Within MACE-MPA-0 (machine-learned potential), a neutral O vacancy (next to 2 Nb and 2 Ta) in BaTaNb2O6 (Amm2, No. 38) (30-atom cell, from the pure elements) is found to have a ΔEf of 4.8 eV.